Calculated properties

| Crystal | Symmetry | Case | Functional | Remark | Result |
|---|---|---|---|---|---|
| HNiOCl (11-20) surface | P63mc | 8.3 Å film | HSE06 | - | surface energy γ 0.35 J/m² |
| Mg2Cd3S4Se | Imm2 | - | HSE06 | - | calculated largest energy gap near the Fermi level 2.612 eV; calculated highest occupied to lowest unoccupied eigenvalue gap 2.612 eV |
| Ba4TaRu3O12 | R-3m | neutral O-site vacancy (next to 2 Ru), 40-atom cell, from the pure elements | r2SCAN | - | defect formation energy 3.64 eV |
| BaRh2Sn (10-10) surface | P63/mmc | 3.9 Å film | BLYP | - | calculated electronic band gap 0.00 eV |
| Hf5CN4 (110) surface | C2/m | 12.1 Å film | MGGAC | - | vacuum work function 3.58 eV |
| ScCoBN | P4/nmm | neutral N-site vacancy, 32-atom cell, from the pure elements | r2SCAN | doubtful: it includes the strain energy of another functional's geometry | defect formation energy 3.41 eV |
| Ni3AuZn2 (110) surface | P4/mmm | 5.9 Å film | PBEsol | - | density of states N(E) averaged over approximately E_F ± 0.2 eV 0.710 states/eV per atom |
| Ca2Ir4ZnGa3 | P-4m2 | - | LDA | - | density of states N(E) averaged over approximately E_F ± 0.4 eV 0.387 states/eV per atom |
| Heusler TiCo2Al | Fm-3m | W-for-Ti substitution, 1 in 8 | SevenNet-l3i5 (machine-learned potential) | - | energy of substitution 1.91 eV |
| SrZn2Al2 (100) surface | I4/mmm | 4.2 Å film | PET-OMAD-S (machine-learned potential) | - | surface energy γ 0.97 J/m² |
| MgLaPd2Ga | I-4m2 | Ca-for-La substitution, 1 in 5 | SOGGA | doubtful: it includes the strain energy of another functional's geometry | energy of substitution 0.41 eV |
| LiBeN | P21/c | - | HSE06 | - | lattice parameter a 4.508 Å; unit-cell edge length b 4.710 Å; lattice parameter c 5.763 Å |
| Ti3GaC | Pm-3m | - | HSE06 | - | density of states N(E) averaged over approximately E_F ± 0.4 eV 0.453 states/eV per atom |
| ZrSnSe4 | C2/m | sheet, 1 layer | r2SCAN+rVV10 | doubtful: it includes the strain energy of another functional's geometry | formation energy -0.88 eV per atom |
| GaAl2PSb2 | Cm | (010) surface, 10.5 Å film | WC | doubtful: it includes the strain energy of another functional's geometry | surface energy γ 0.65 J/m² |
| Rb2CdF4 (001) surface | I4/mmm | 20.7 Å film | PBEsol+D3 | - | VBM depth below vacuum 5.60 eV |